{"compound": "additional titanium atom in the amorphous TaC matrix", "system": "geometry-optimized from the largest cavities, site average", "method": "RPBE on r²SCAN geometries", "remark": "the same calculation in r2SCAN missed its lab check; a learned potential made the glass; the glass settled further at some sites; other atoms move most in some hops; single hops understate the barrier to diffusion", "barrier of the easiest single hop [eV]": 2.18, "solution energy at the easiest hop's saddle (against bulk Ti) [eV]": 0.17}
{"compound": "additional copper atom in the amorphous WSi2 matrix", "system": "geometry-optimized from the largest cavities, site average", "method": "RPBE on r²SCAN geometries", "remark": "the same calculation in r2SCAN missed its lab check; a learned potential made the glass; other atoms move most in some hops; some hops don't start from their lowest state; single hops understate the barrier to diffusion", "barrier of the easiest single hop [eV]": 0.66, "solution energy at the easiest hop's saddle (against bulk Cu) [eV]": 0.70}
{"compound": "additional tin atom in the amorphous Ta50C25N25 matrix", "system": "geometry-optimized from the largest cavities, site average", "method": "RPBE on r²SCAN geometries", "remark": "the same calculation in r2SCAN missed its lab check; a learned potential made the glass; other atoms move most in some hops; a lower path may be missing; the glass settled further at some sites; single hops understate the barrier to diffusion", "barrier of the easiest single hop [eV]": 1.75, "solution energy at the easiest hop's saddle (against bulk Sn) [eV]": 3.96}
{"compound": "additional tungsten atom in the amorphous Ta2N matrix", "system": "geometry-optimized from the largest cavities, site average", "method": "PBEsol on r²SCAN geometries", "remark": "the same calculation in r2SCAN missed its lab check; a learned potential made the glass; the glass settled further at some sites; a lower path may be missing; single hops understate the barrier to diffusion", "barrier of the easiest single hop [eV]": 2.10, "solution energy at the easiest hop's saddle (against bulk W) [eV]": 2.44}
{"compound": "additional rhodium atom in the amorphous Ni50Zr50 matrix", "system": "geometry-optimized from the largest cavities, site average", "method": "r2SCAN", "remark": "this method missed its lab check; a learned potential made the glass; single hops understate the barrier to diffusion", "barrier of the easiest single hop [eV]": 0.86}
{"compound": "additional molybdenum atom in the amorphous W2N matrix", "system": "geometry-optimized from the largest cavities, site average", "method": "RPBE on r²SCAN geometries", "remark": "the same calculation in r2SCAN missed its lab check; a learned potential made the glass; the glass settled further at some sites; some hops end in hardly any well; single hops understate the barrier to diffusion", "barrier of the easiest single hop [eV]": 1.07, "solution energy at the easiest hop's saddle (against bulk Mo) [eV]": 1.73}
{"compound": "additional molybdenum atom in the amorphous Ta4N matrix", "system": "geometry-optimized from the largest cavities, site average", "method": "RPBE on r²SCAN geometries", "remark": "the same calculation in r2SCAN missed its lab check; a learned potential made the glass; other atoms move most in some hops; single hops understate the barrier to diffusion", "barrier of the easiest single hop [eV]": 1.94, "solution energy at the easiest hop's saddle (against bulk Mo) [eV]": 2.35}
{"compound": "additional iridium atom in the amorphous W39Si23N38 matrix", "system": "geometry-optimized from the largest cavities, site average", "method": "r2SCAN", "remark": "this method missed its lab check; a learned potential made the glass; the glass settled further at some sites; single hops understate the barrier to diffusion", "barrier of the easiest single hop [eV]": 1.63, "solution energy at the easiest hop's saddle (against bulk Ir) [eV]": 2.03}
{"compound": "an extra Pd atom in amorphous Ta36Si14N50", "system": "relaxed from the largest voids, mean over sites", "method": "RPBE on r²SCAN geometries", "remark": "the same calculation in r2SCAN missed its lab check; a learned potential made the glass; the glass settled further at some sites; single hops understate the barrier to diffusion", "barrier of the easiest single hop [eV]": 1.14, "solution energy at the easiest hop's saddle (against bulk Pd) [eV]": 1.70}
{"compound": "additional silver atom in the amorphous TaB2 matrix", "system": "geometry-optimized from the largest cavities, site average", "method": "RPBE on r²SCAN geometries", "remark": "the same calculation in r2SCAN missed its lab check; a learned potential made the glass; other atoms move most in some hops; single hops understate the barrier to diffusion", "barrier of the easiest single hop [eV]": 2.10, "solution energy at the easiest hop's saddle (against bulk Ag) [eV]": 4.90}
{"compound": "additional silver atom in the amorphous TaC matrix", "system": "geometry-optimized from the largest cavities, site average", "method": "RPBE on r²SCAN geometries", "remark": "the same calculation in r2SCAN missed its lab check; a learned potential made the glass; other atoms move most in some hops; the glass settled further at some sites; some hops don't start from their lowest state; single hops understate the barrier to diffusion", "barrier of the easiest single hop [eV]": 1.56, "solution energy at the easiest hop's saddle (against bulk Ag) [eV]": 2.61}
{"compound": "additional palladium atom in the amorphous Ta2N matrix", "system": "geometry-optimized from the largest cavities, site average", "method": "r2SCAN", "remark": "this method missed its lab check; a learned potential made the glass; other atoms move most in some hops; the glass settled further at some sites; single hops understate the barrier to diffusion", "barrier of the easiest single hop [eV]": 1.67, "solution energy at the easiest hop's saddle (against bulk Pd) [eV]": 1.25}
{"compound": "additional gallium atom in the amorphous Ta36Si14N50 matrix", "system": "geometry-optimized from the largest cavities, site average", "method": "RPBE on r²SCAN geometries", "remark": "the same calculation in r2SCAN missed its lab check; a learned potential made the glass; the glass settled further at some sites; single hops understate the barrier to diffusion", "barrier of the easiest single hop [eV]": 1.42, "solution energy at the easiest hop's saddle (against bulk Ga) [eV]": 2.50}
{"compound": "an extra Zn atom in amorphous Ti37Al27C36", "system": "relaxed from the largest voids, mean over sites", "method": "RPBE on r²SCAN geometries", "remark": "the same calculation in r2SCAN missed its lab check; a learned potential made the glass; a lower path may be missing; the glass settled further at some sites; some hops end in hardly any well; single hops understate the barrier to diffusion", "barrier of the easiest single hop [eV]": 0.88, "solution energy at the easiest hop's saddle (against bulk Zn) [eV]": 1.37}
{"compound": "additional tungsten atom in the amorphous Cu50Ta50 matrix", "system": "geometry-optimized from the largest cavities, site average", "method": "r2SCAN", "remark": "this method missed its lab check; a learned potential made the glass; single hops understate the barrier to diffusion", "barrier of the easiest single hop [eV]": 1.34}
{"compound": "additional magnesium atom in the amorphous Ta50N32O18 matrix", "system": "geometry-optimized from the largest cavities, site average", "method": "r2SCAN", "remark": "this method missed its lab check; a learned potential made the glass; some hops don't start from their lowest state; a lower path may be missing; the glass settled further at some sites; single hops understate the barrier to diffusion", "barrier of the easiest single hop [eV]": 1.43, "solution energy at the easiest hop's saddle (against bulk Mg) [eV]": 0.09}
{"compound": "additional silver atom in the amorphous W4N matrix", "system": "geometry-optimized from the largest cavities, site average", "method": "RPBE on r²SCAN geometries", "remark": "the same calculation in r2SCAN missed its lab check; a learned potential made the glass; the glass settled further at some sites; single hops understate the barrier to diffusion", "barrier of the easiest single hop [eV]": 2.33, "solution energy at the easiest hop's saddle (against bulk Ag) [eV]": 4.17}
{"compound": "additional tungsten atom in the amorphous Ta4N5 matrix", "system": "geometry-optimized from the largest cavities, site average", "method": "r2SCAN", "remark": "this method missed its lab check; a learned potential made the glass; the glass settled further at some sites; single hops understate the barrier to diffusion", "barrier of the easiest single hop [eV]": 1.89, "solution energy at the easiest hop's saddle (against bulk W) [eV]": 3.32}
{"compound": "additional zirconium atom in the amorphous WN matrix", "system": "geometry-optimized from the largest cavities, site average", "method": "r2SCAN", "remark": "this method missed its lab check; a learned potential made the glass; single hops understate the barrier to diffusion", "barrier of the easiest single hop [eV]": 1.57, "solution energy at the easiest hop's saddle (against bulk Zr) [eV]": -0.93}
{"compound": "additional ruthenium atom in the amorphous W2N matrix", "system": "geometry-optimized from the largest cavities, site average", "method": "r2SCAN", "remark": "this method missed its lab check; a learned potential made the glass; a lower path may be missing; single hops understate the barrier to diffusion", "barrier of the easiest single hop [eV]": 1.82, "solution energy at the easiest hop's saddle (against bulk Ru) [eV]": 2.05}
{"compound": "an extra Ru atom in amorphous Ti42C17N41", "system": "relaxed from the largest voids, mean over sites", "method": "r2SCAN", "remark": "this method missed its lab check; a learned potential made the glass; single hops understate the barrier to diffusion", "barrier of the easiest single hop [eV]": 1.44, "solution energy at the easiest hop's saddle (against bulk Ru) [eV]": 2.16}
{"compound": "additional platinum atom in the amorphous Ta4N5 matrix", "system": "geometry-optimized from the largest cavities, site average", "method": "PBEsol on r²SCAN geometries", "remark": "the same calculation in r2SCAN missed its lab check; a learned potential made the glass; other atoms move most in some hops; some hops end in hardly any well; single hops understate the barrier to diffusion", "barrier of the easiest single hop [eV]": 1.46, "solution energy at the easiest hop's saddle (against bulk Pt) [eV]": 1.57}
{"compound": "additional ruthenium atom in the amorphous Ni60Nb40 matrix", "system": "geometry-optimized from the largest cavities, site average", "method": "PBEsol on r²SCAN geometries", "remark": "the same calculation in r2SCAN missed its lab check; a learned potential made the glass; single hops understate the barrier to diffusion", "barrier of the easiest single hop [eV]": 1.43}
{"compound": "an extra Ge atom in amorphous WN", "system": "relaxed from the largest voids, mean over sites", "method": "PBEsol on r²SCAN geometries", "remark": "the same calculation in r2SCAN missed its lab check; a learned potential made the glass; some hops end in hardly any well; single hops understate the barrier to diffusion", "barrier of the easiest single hop [eV]": 1.59, "solution energy at the easiest hop's saddle (against bulk Ge) [eV]": 2.44}